Computed values

r2SCAN+rVV10 gives Mo(CO)6 adsorbed on a full inhibitor layer of CF3COOH (bound by CF3COOH + OH* → C2O2F3* + H2O; 3.4 per nm²) on amorphous SiO2 with 4.1 OH per nm² (1.45 nm² cell) (remark: one patch of a glass that a learned potential made; the slab has a lower form) a shortest distance from the molecule's O to an inhibitor's C of 2.99 Å, a height of the precursor Mo atom above the topmost heavy atom of the undisturbed layer of 0.1 Å and a net Bader charge of the adsorbed molecule of 0.01 e.